Simulation summary

crystal, space group, case, theory, remark, result
bare β-Ga2O3(010), -, "surface Ga atom (bonded to 3 O, and to Zn of the adsorbate; 0.1 Å below the adsorbate-free surface's top heavy atom) beside reacted ZnEt2 (split into C2H5Zn (on Ga and O) and C2H5 (on Ga)), coverage 0.73 per nm²", PBEsol ΔSCF on r²SCAN+rVV10 geometries, "its lab check passed, but had no case like this; the surface is metastable, as it has a lower form; its calibration, in a metal, may not carry over; other products may be lower", "EB(Ga 2p3/2) (adsorbate-free surface E_vac = 0, calibrated to one experimental line) 1123.08 eV"
ordered Mg0.125Zn0.875Se, F-43m, "silicon at an interstitial site, chemically ordered alloy", G0W0@r²SCAN + r²SCAN relaxation energies, a lower state may be missing; the host's gap may be too narrow; not converged with the cell's size; not checked against measurements, (+2/0) CTL above the VBM 1.67 eV
ZrSiO4, I41/amd, Ca on Zr's site, r²SCAN with HSE06 band edges + a polaron self-interaction correction, a charge may not be stable, "zero-phonon transition energy for electron capture by the q = -1 defect 5.10 eV; relaxation energy E_rel (electron capture, initial charge -1) 1.12 eV; mean energy of the phonons coupled to electron capture by a center of charge -1 79 meV; Huang–Rhys factor S (lower bound, electron capture, q = -1) 14.2; classical nonradiative multiphonon (NMP) barrier for electron capture in charge state -1 3.52 eV; photoluminescence linewidth at 300 K for recombination of a conduction-band electron with the defect in charge state -1 0.74 eV"
"Si DB (back-bond neighbors: 1 Ge, 1 O, 1 Si) near the SiO2/strained Si0.5Ge0.5(001) interface (in-plane lattice constant of Si)", -, "0.7 Å into the Si0.5Ge0.5 from interface 2, total charge 0, reaction: Si-H + HF → Si-F + H2", HISS + transition-state theory with a kT/h prefactor, one path at one site in one model; the products have a lower arrangement; not checked against measurements, log10(k_rev/s⁻¹) with zero-point energy correction at 125 °C -9.6; log10(k_rev/s⁻¹) with zero-point energy correction at 400 °C -0.2
rock salt ZnO with S on 8.33% of the anion sites, -, "stress-free, Zn48O44S4 cell", HSE06 on r²SCAN+rVV10 geometries, the same calculation in r2SCAN+rVV10 missed its lab check, ΔE relative to wurtzite 332.7 meV per formula unit
hexagonal La2O3, P-3m1, "defect pair of substitutional fluorine on the oxygen site and a lanthanum monovacancy, charge -3, spin 1/2, on the O site with 4 La at a mean 2.39 Å, about Cs symmetry, nucleus: La with 6 O at 2.38 to 2.73 Å and 1 F at 2.48 Å, with the most spin, mean of 2 alike", HSE06, -, spin-up minus spin-down electron count in the atom's Voronoi cell 0.080 electrons; l = 1 component of the spin population in the atom's PAW sphere 0.003 electrons; d-orbital spin population in the atom's PAW sphere 0.034 electrons; f-projected spin magnetization within the atom's PAW sphere 0.009 electrons
monoclinic HfO2, P21/c, "Nb on Hf's site next to Sr on Hf's site, charge -2, spin 1/2, about C1 symmetry, nucleus: Nb with 7 O at 1.93 to 2.32 Å, part of the defect and with the most spin", PBEsol on HSE06 geometries, "transition-metal guests' couplings missed their lab check; much of the isotropic part may be the PAW potential's error; the PAW potential put a test molecule's isotropic part far off; the orbital term is left out, and may be large", ⁹³Nb isotropic hyperfine coupling constant -145 MHz
reaction AlCpCl2* → AlCpCl* + Cl* on Al/Cu-terminated θ-CuAl2(101), -, -, r²SCAN+rVV10//rev-vdW-DF2, this method puts whole depositions too far uphill, ΔE_rxn (species adsorbed separately) 0.04 eV
reaction CHCHCCHCH* + O* → CHCHCCHC* + OH* on the Ir(100) surface, -, -, harmonic transition-state theory on optB88-vdW//rev-vdW-DF2, the same calculation in rev-vdW-DF2 missed its lab check on barriers, "log10 of the reverse rate constant in s⁻¹ at 300 °C, per site at unit coverages 11.3"
solution-phase reaction Si(NH2)2(OSiH3)(NHSiH3) + H2O2 → SiH3(NH2) + Si(NH2)2(OOH)(OSiH3) (solvent: water), -, "undissociated species, c = 1 mol/L, pure H2O as implicit solvent only", ωB97M-V/SMD//B3LYP-D4, checked against only a few measurements, Gibbs free energy of reaction at 25 °C -20.0 kJ/mol; ΔrE (electronic) -17.6 kJ/mol
aqueous oxidation of the Si-As bond of SiF3-AsH2 (a cluster model of arsenic-doped silicon) by peracetic acid, -, "3 additional explicit water molecules, 1 M etchant, stepwise oxidation", ωB97M-V/SMD//B3LYP-D4, this method missed its lab check, "electronic energy of the pre-reaction complex with respect to the separated reactants -24.7 kJ/mol; electronic energy change from the isolated reactants to the first TS (silicon–oxygen bond formation and hydrogen transfer) -15.4 kJ/mol; electronic energy of INT (adduct) relative to infinitely separated reactants -32.1 kJ/mol; relative electronic energy of TS2 (As-O forming, Si-As breaking, O-O breaking, H transfer) vs. separated reactants 9.2 kJ/mol; electronic energy of the post-reaction complex with respect to the separated reactants -448.0 kJ/mol"
transition state of the gas-phase addition Mo((CH3)3CN)2(N(CH3)2)2 + CH3OH → Mo((CH3)3CNH)((CH3)3CN)(N(CH3)2)2(CH3O), -, reaction path with spin multiplicity 1, ωB97X-D3(BJ), -, imaginary frequency ν‡ (absolute value) 1291 cm-1; additional inter-reactant Mo–H bond distance 2.18 angstrom; Mayer bond order for the additional inter-reactant Mo-H bond 0.13; Hirshfeld fragment charge (first reactant) 0.16 e
the gas-phase reaction AlMeCl2 + NH3 → AlMeCl(NH2) + HCl, -, -, ωB97M-V//PBE0-D3(BJ), not checked against measurements, "reaction Gibbs energy, ΔrG, at T = 700 K and p = 1 bar 65 kJ/mol"
"Si(100)(2×1) with 0.5 ML NH2 and 0.5 ML H paired on each dimer, with NH2 confined to one side of the row", -, "C atom (in C5H2F6O2; bonded to 3 F and C; one of 2 alike) of reacted hexafluoroacetylacetone (enol) (inserted into a surface Si-Si bond), 0.85 nm⁻² coverage", r²SCAN on r²SCAN+rVV10 geometries, "other products may be lower; less sure, as electrons probably drifted into a level that the hole pulls down", "final-state partial charge on C from Bader analysis, including the charge of the core hole 0.83 e; increase in the adsorbate's Bader electron population with the core hole (an overestimate of the charge transfer) 0.16"
gaseous Hf(Si(CH3)(OSiH3)2)(CH3)Cp2, -, -, ωB97X-D3(BJ), -, molecular dipole moment 3.70 D
isolated Al adatom on W(110) under 1.5% biaxial compressive strain, -, -, RPBE, the same calculation in r2SCAN+rVV10 missed its lab check on metal adatoms, Eb of the adatom relative to the free atom (negative = bound) -3.566 eV
one-layer CuSbP2Se6 sheet adopting the CuInP2S6 structure, -, "undistorted form, cell fixed to the polar phase", r2SCAN, not checked against measurements, energy difference from the polar phase 150.00 meV per 10-atom cell
reaction TaCl5* → TaCl4* + Cl* on Al-terminated Al3Ta(110) precovered with 3.6 CH3CH(CH2)CH3 per nm², -, A = 1.4 nm², r²SCAN+rVV10//rev-vdW-DF2, "the same calculation in rev-vdW-DF2 missed its lab check on clean surfaces' barriers; the layer rearranges into a higher form than its reference, and a lower one may exist", "energy barrier for the surface reaction from the adsorbed initial state 0.29 eV; apparent activation energy relative to the gas-phase reactant -0.35 eV; coverage-induced shift of the transition-state energy from its clean-surface value, both relative to the gas phase 1.86 eV"
amorphous indium gallium zinc oxide with an atomic ratio of In:Ga:Zn = 5:1:6, -, "O atom (bonded to 2 In and 2 Zn; 2.53 Å from the defect) at an O vacancy holding one H (charge -1; as H on metal; the missing O was bonded to 3 In and 1 Zn; nearest metals Zn at 1.7 Å, In at 1.9 Å, In at 2.7 Å, Zn at 3.1 Å and In at 3.2 Å)", r2SCAN, "not checked against measurements; a learned potential made the glass; metals trap two of the electrons, and in HSE06 such forms are almost never as stable as charge +1; without the cell's charged background, about 0.2 eV higher per unit of positive charge; with the core hole its sign may differ", initial-state chemical shift of the O 1s binding energy from its mean in the defect-free film -0.50 eV; initial-state chemical shift of the O 1s XPS binding energy from the same atom's defect-free value -0.04 eV
Sr on the Hf sublattice paired with a missing O atom at the 180° ferroelectric domain wall on (100) in polar orthorhombic (Pca2₁) Hf0.5Zr0.5O2, -, "tetragonal pattern flipped across the wall, polar layers aligned, layered cation order alternating along c, q = 0, sites (0, 0, 0) and (0.25, -0.25, 0.25) in the non-polar parent cell, 3-coordinated O site, 51 Å² of wall per defect, O passing through the cation plane as the wall moves", LDA on r²SCAN+rVV10 geometries, not checked against measurements; the wall slides freely from some places; a well on the path isn't counted, "maximum cumulative energy rise as the domain wall passes the defect, easier direction 1.273 eV; Ea for domain-wall motion past the defect (overall, hard direction) 1.292 eV"
aqueous [VOF(OH)(H2O)3]⁺/[VOF(OH)(H2O)3] redox couple, -, -, LC-ωPBE-D3(BJ)/SMD//B3LYP-D4 with no outer waters and a literature proton hydration energy, the same calculation in ωB97M-V/SMD missed its lab check; the method's mean absolute error on like measurements is 0.44 V, standard electrode potential vs SHE 1.11 V
gaseous Ru(CO)(PF3), -, name: carbonyl(trifluorophosphine)ruthenium, G0W0@ωB97X-D3(BJ)//ωB97X-D3(BJ), not checked against measurements; a ground state's spin is unsure, "negative of the energy of occupied level 7 relative to vacuum, counted from the highest, degenerate levels grouped 15.4 eV; negative of the energy of occupied level 8 relative to vacuum, counted from the highest, degenerate levels grouped 15.8 eV; negative of the energy of occupied level 9 relative to vacuum, counted from the highest, degenerate levels grouped 17.0 eV; negative of the energy of occupied level 10 relative to vacuum, counted from the highest, degenerate levels grouped 18.1 eV; negative of the energy of occupied level 11 relative to vacuum, counted from the highest, degenerate levels grouped 18.8 eV; negative of the energy of occupied level 12 relative to vacuum, counted from the highest, degenerate levels grouped 22.1 eV"
amorphous indium-gallium oxide (1:2 In:Ga), -, "O atom (bonded to 1 In and 2 Ga at 1.85 to 2.18 Å), pristine, quenched model 6", LAK on r²SCAN geometries, such values missed their lab check; a learned potential made the glass, oxygen-17 quadrupolar coupling C_Q 4.02 MHz
zinc-blende AsGa, -, "tungsten at an interstitial site, charge +1, spin 1/2, about C3v symmetry, nucleus: As with 4 Ga at 2.37 to 2.46 Å, 5.11 Å from the atom with the most spin", HSE06, the isotropic part lacks core polarization; in a test radical the isotropic part was over 25% off the all-electron value, smallest-magnitude principal value of the ⁷⁵As hyperfine tensor 52.2 MHz; ⁷⁵As principal hyperfine coupling constant of intermediate magnitude 52.2 MHz; largest-magnitude principal value of the ⁷⁵As hyperfine tensor 89.1 MHz